Simulation summary

- Sr2Ag3Sn in Pmc21, no. 26: DFT-r2SCAN (remark: metallic, and in good metals electrons carry most of the heat) K/G 2.40, longitudinal sound velocity vL 3.30 km/s, shear sound velocity 1.71 km/s, Debye velocity 1.91 km/s, θ_Debye 190 K, κph,min 0.42 W m⁻¹ K⁻¹